## neutral Si–N hydrolysis of SiF3-NHSiH3 (Si3N4 cluster model) in water, 1 additional explicit water molecule(s), neat water, associative pathway
DLPNO-CCSD(T)/CBS//B3LYP-D4 plus ωB97M-V/SMD solvation results
remark: this method missed its lab check; no saddle was found, so a constrained structure stands in for it
ΔG‡ for Si-N bond cleavage via TS3 measured from the separated reactants at 25 °C: -3.0 kJ mol⁻¹

## cubic zinc-blende GaN with 25% of the cations substituted by Mg and 8.33% by W, no applied stress, one SQS realization with cell contents Ga32Mg12W4N48
r²SCAN results
remark: not checked against measurements
total energy difference with respect to the wurtzite phase: -21.3 meV per formula unit

## NH2NH adsorbate on Ir(111) precovered with ethylcyclopentadienyl at an areal density of 1.2 nm⁻², surface cell area 1.61 nm²
optB88-vdW//rev-vdW-DF2 results
remark: the same calculation in rev-vdW-DF2 missed its lab check on clean surfaces; the clean surface's cell may differ in width
coverage-induced change in adsorption energy from the clean surface (positive if weaker): 0.37 eV

## zircon-type hafnium orthosilicate, La–Si defect pair (La_Hf–Si_Hf), most favourable atomic arrangement for each defect charge
HSE results
remark: the supercell may bias an open shell's anisotropy; it may have changed its form; not checked against measurements
formation energy at -2% (001) biaxial strain relative to the unstrained crystal, charge state -2, Fermi level at the valence band maximum: 719 meV

## α-quartz silicon dioxide, Zr–O defect pair (Zr_Si–O_i), charge +1, spin 1/2, about C1 symmetry, nucleus: Si with 4 O at 1.59 to 1.71 Å, 2.52 Å from the atom with the most spin
PBEsol on HSE06 geometries results
remark: the isotropic part lacks core polarization
isotropic HFCC of ²⁹Si: 8.21 MHz
silicon-29 dipolar hyperfine coupling constant (A∥ − A_iso)/2: -1.56 MHz

## Rh(acac)(cod) adsorbed on Rh(111) precovered with 23.5 B per nm², 1.57 nm² cell, acac: acetylacetonate, cod: 1,5-cyclooctadiene
RPBE//rev-vdW-DF2 results
remark: the same calculation in rev-vdW-DF2 missed its lab check on clean surfaces; the surface itself rearranges; an adsorbed state may be short-lived; the layer has a lower arrangement that the search missed; the search may have missed a lower arrangement of the layer
E_ads (negative if bound): -0.21 eV

## ordered Mg0.5Zn0.5Se (space group No. 115), Co interstitial defect (Co_i), ordered phase of the alloy
HSE results
remark: a lower state may be missing; a further charge may be stable; this method missed its lab check
most positive stable charge state: 2 e
lowest stable defect charge state: 0.00 e

## amorphous phase of In-Ga-Zn-O with 4:2:3 cation stoichiometry, O atom (bonded to 1 In, 1 Ga and 2 Zn; 3.04 Å from the defect) at an O vacancy with one H 2.8 Å away (charge -1; as H on metal; the missing O was bonded to 3 In; the metals nearest to the vacant site are In at 1.9 Å, In at 2.0 Å, In at 2.5 Å, In at 3.1 Å and In at 3.2 Å)
HSE06 on r2SCAN geometries results
remark: such values missed their lab check; a learned potential made the glass; metals trap two of the electrons, and in HSE06 such forms are almost never as stable as charge +1
nuclear quadrupole coupling constant C_Q of ¹⁷O: -2.76 MHz

## monoclinic hafnium dioxide (space group No. 14), C–S defect pair (C_O–S_O), most favourable atomic arrangement for each defect charge
HSE results
remark: not checked against measurements
hydrostatic strain-induced shift in formation energy for charge state q = 0 at ΔV/V = -1.5%: 124 meV
hydrostatic strain-induced shift in formation energy for charge state q = 0 at ΔV/V = +1.5%: -147 meV
ΔE_form (-2% biaxial strain, (001) plane, q = 0): 489 meV
ΔE_form (+2% biaxial strain, (001) plane, q = 0): -449 meV
ΔE_f (q = 0) at -1% strain under uniaxial stress along [100]: 16 meV
ΔE_f (q = 0) at +1% strain under uniaxial stress along [100]: -21 meV

## Si-decorated coherent Ir(111)/Ru(0001) interface, area per solute 0.77 nm², surface cell ratio 1:1, relative rotation 0°, residual Ru strain 0.5% / 0.5%
r²SCAN results
remark: not checked against measurements; an idealized interface, with no sites tried inside the Ru
min E_seg vs. substitutional solute in bulk Ir (E_seg < 0: segregation favored): 0.02 eV

## CeO(C2H5NO2)(H2O)5²⁺ (aq), pentagonal bipyramidal, singlet, ligand bound by 1 carboxyl O, protonated at amine N; ligand, in any protonation state: glycinate
ωB97M-V/SMD//B3LYP-D4 with no outer waters results
HOMO level: -10.708 eV
E_LUMO (possibly a diffuse state): -0.210 eV
gas-to-solution transfer energy (continuum solvent model): -1004.8 kJ mol⁻¹
dipole moment (origin at the center of mass): 22.28 D

## aqueous [WOF3(OH)(H2O)]⁻,H⁺/[WF3(OH)2(H2O)]⁻ couple (one e⁻)
ωB97M-V/SMD//B3LYP-D4 with no outer waters results
remark: this method missed its lab check; the method's mean absolute error on like measurements is 0.49 V; a species may have a lower form
standard reduction potential E° versus the standard hydrogen electrode: -0.99 V

## zinc(II) oxide, Cu–Si defect pair (Cu_Zn–Si_Zn), charge +2, C1 symmetry, local vibrational mode: the highest of 4, mainly a stretch of O-Si
r²SCAN results
fractional contribution to the kinetic energy of the mode from one oxygen atom located 1.64 Å from the defect silicon: 0.53
fractional contribution of the defect's silicon atom to the kinetic energy of the mode: 0.43
vibration angle of the defect's Si atom with respect to the c-axis: 70 degrees

## amorphous ZrO2 between TiN(001) electrodes with 5.2 more O per nm², O atom (bonded to 2 Zr at 1.96 to 2.11 Å with an angle of 120°; 1.4 Å from the defect's centre; 4.3 Å into the amorphous ZrO2 from the electrode's outer plane) at an O vacancy (4.1 Å into the amorphous ZrO2 from the electrode's outer plane) in a stack
r²SCAN results
remark: one small model of the interface; includes a wider rearrangement of the stack; atoms move off their sites; a lower structure may be missing
Bader charge on O in the ground state: -1.32 e
change in the atom's electron count on creating its core hole, for bands within about 1 eV of the Fermi level: 0.00

## Cu(iPr-amd) adsorbed on Al/Cu-terminated θ-CuAl2(101), iPr-amd: N,N'-diisopropylacetamidinate
detailed balance with unit sticking on rev-vdW-DF2 results
remark: this method missed its lab check on binding energies
base-10 logarithm of the desorption rate constant in s⁻¹ at 200 °C: -26.4
base-10 logarithm of the desorption rate constant in s⁻¹ at 300 °C: -18.3
base-10 logarithm of the desorption rate constant in s⁻¹ at 400 °C: -12.6

## AlP (F-43m) with Ge replacing 1.56% of the Al atoms (3.8×10²⁰ cm⁻³), periodically repeated neutral dopants, lattice constants fixed at the undoped r2SCAN values, no SOC
r²SCAN results
remark: the same calculation in HSE06 missed its lab check; its carriers are neither clearly free nor bound
calculated doping-induced band gap change between the host-like band edges: -0.008 eV

## SiMe3Cl adsorbed on amorphous Ta2O5 with 4.7 OH per nm², not dissociated, surface concentration 0.79E14 cm-2
ωB97M-V//r2SCAN+rVV10 results
remark: not checked against measurements; one small patch, and a learned potential made the glass; the surface is metastable, as it has a lower form; at best metastable, as a reacted form is lower in r2SCAN+rVV10
adsorption energy E_ads (negative = exothermic): -0.85 eV

## bare β-Ga2O3(010), C atom (bonded to 3 F and C; C-F 1.32 to 1.41 Å, C-C 1.50 Å) of intact adsorbed hexafluoroacetylacetone (enol), coverage 0.73 per nm²
HSE06 ΔSCF on r2SCAN+rVV10 geometries results
remark: its lab check passed, but had no case like this; the surface is metastable, as it has a lower form; at best metastable, as a reacted form is lower; a bond of the surface opens; less sure, as electrons probably drifted into a level that the hole pulls down
C 1s binding energy (referenced to the vacuum level of the adsorbate-free surface, calibrated to one measured line): 298.94 eV

## Mn on Ti sites of the (131) twin boundary in the C54 polymorph of TiSi2, 1.37 solutes/nm², a < b < c setting
RPBE results
remark: not checked against measurements
ΔE_seg, most stable site, referenced to the like site in bulk TiSi2 (negative for binding): -0.33 eV

## Si(100)-(2×1), with one OH and one H on each dimer, and every OH on the same side of the row, recoil ejection of Si from the surface, kick along the outward normal to the Si atom, which has 4 Si-Si bonds to the surface and lies 3.26 Å below the highest atom, 1.18 nm² cell at 0 K, one trajectory after a recoil of 14.11 eV
r2SCAN molecular dynamics results
attractive force drawing Si back to the surface after 5.57 fs: 5.38 eV/Å
attractive force drawing Si back to the surface after 11.74 fs: 5.39 eV/Å
attractive force drawing Si back to the surface after 17.58 fs: 4.00 eV/Å
attractive force drawing Si back to the surface after 25.47 fs: 3.36 eV/Å
attractive force drawing Si back to the surface after 34.33 fs: 1.35 eV/Å
attractive force drawing Si back to the surface after 44.18 fs: 1.10 eV/Å

## AlI(CH3CH(CH2)CH3)2 adsorbed on the Al-terminated (110) surface of D0₂₃ ZrAl3
rev-vdW-DF2 results
remark: some starts fell apart, so it may be short-lived
minimum Al-Al bond length between adsorbate and surface: 2.65 Å
shortest Al-Zr distance (adsorbate Al, surface Zr): 2.98 Å
shortest C-Al distance (adsorbate C, surface Al): 2.26 Å
shortest I-Al distance (adsorbate I, surface Al): 2.78 Å
r_max(Al–C), adsorbate-internal bonds: 2.24 Å
maximum C–C bond distance in the adsorbate: 1.54 Å

## amorphous phase of In-Ga-Zn-O with 1:3:6 cation stoichiometry, O atom (bonded to 4 Zn; 3.50 Å from the defect) at interstitial H (charge +1; as a hydroxyl; nearest metals Zn at 2.3 Å, Zn at 2.4 Å, Ga at 2.5 Å, Zn at 2.6 Å and Ga at 2.7 Å)
HSE06 on r2SCAN geometries results
remark: such values missed their lab check; a learned potential made the glass
nuclear quadrupole coupling constant C_Q of ¹⁷O: -1.32 MHz

## MoOI2* on tetragonal MoSi2(110) (Mo/Si termination)
rev-vdW-DF2 results
length of the Mo–O bond in the adsorbed state: 2.05 Å

## zinc-blende GaAs (space group F-43m), Rh on Ga's site, net spin 1 μB at charge +1 and 2 μB at charge 0
HISS results
remark: the spin is unsure; such values missed their lab check
vertical emission energy for radiative electron capture at charge state +1: 1.19 eV
vertical optical ionization energy, electron to the conduction band, initial charge state 0: 1.52 eV
vertical PL energy, valence band hole captured by the defect at q = 0: 0.20 eV
vertical absorption energy for exciting a valence band electron to the defect at charge +1: 0.53 eV

## HF2⁻-induced splitting of the Si–Si linkage in SiHF2-SiH3 (a molecular model of silicon) in water with NH4⁺ present, associative route in 1 M pre-associated etchant with 3 extra explicit solvent waters
ωB97M-V/SMD//B3LYP-D4 results
remark: this method missed its lab check; in ωB97M-V/SMD it lies below a neighboring minimum, so is no barrier from that side
ΔG‡ of TS4 measured from the separated reactants at 25 °C (step with 2 H transfers): 26.8 kJ mol⁻¹

## zinc-blende GaP (space group F-43m), Cd on Ga's site next to Zn on Ga's site, in its lowest form at each charge
r²SCAN results
remark: not checked against measurements
relaxation volume ΔV_rel of the 0 charge state: 7.5 Å3
lowest (most negative or least positive) strain derivative of the formation energy among defect orientations, (001) biaxial tension, q = 0: -73 meV/%
largest (most positive or least negative) strain derivative of the formation energy among defect orientations, (001) biaxial tension, q = 0: 4 meV/%
rate of change of the formation energy with uniaxial-stress tensile strain along [110], q = 0, lowest value over orientations: -66 meV/%
rate of change of the formation energy with uniaxial-stress tensile strain along [110], q = 0, highest value over orientations: 70 meV/%

## amorphous phase of In-Ga-Zn-O with 2:1:2 cation stoichiometry, O atom (bonded to 1 In, 2 Ga and 1 Zn at 1.88 to 2.29 Å), melt-quench model no. 5, without defects
r²SCAN results
remark: such values missed their lab check; a learned potential made the glass
nuclear quadrupole coupling constant C_Q of ¹⁷O: 1.27 MHz
quadrupolar asymmetry parameter η_Q: 0.60

## bare W(110), band of the skeletal bend at C bonded to three C and Ru (the 3rd highest in wavenumber of 3 such; 2 modes per cell) at the reacting site after the step Ru(dmbd)(CO)3 → Ru(dmbd)(CO)2* + CO* (dmbd = 2,3-dimethylbutadiene), 1.1 nm² cell
GGA-PBEsol results
remark: not checked against measurements; the product may have lower forms
infrared band strength per cell for out-of-plane polarisation: 1.4 km/mol

## unmodified silver (111), ordered monolayer of C6H6O (R-OH → RO* + ½ H2, R = phenyl), 3.47 molecules/nm², 1 per cell
optB88-vdW on rev-vdW-DF2 geometries results
remark: this kind of calculation missed its lab check; such changes were mostly too negative; noisy by about 0.05 eV
WF shift vs. uncoated substrate: -0.02 eV

## ideal, defect-free fcc Cu, ideal tension perpendicular to (22-1), 0 K, in-plane lattice held, zero shear strain, minimum-size cell with no slip freedom
GGA-PBEsol results
remark: not checked against measurements
ideal tensile strength (maximum normal stress): 24.2 GPa

## the reaction HCOOH* → CHOH* + O* on Ru(10-15) precovered with 8.9 CO per nm², 1.35 nm² cell
harmonic transition-state theory on RPBE//rev-vdW-DF2 results
remark: the barrier may be too high, as the path starts above the reactants' lowest state; the layer rearranges into a higher form than its reference, and a lower one may exist; the search may have missed a lower arrangement of the layer
log10 of the reactive sticking coefficient at 300 °C, neglecting site blocking by the layer: -23.8

## GaN(10-10), with one OH on each top Ga and one H on each top N, after replacing 2.0 OH per nm² by Br, 0.99 nm² cell
r2SCAN+rVV10 results
ΔV_vac relative to the unmodified surface, referenced to the bulk-like potential in the slab interior: 0.49 eV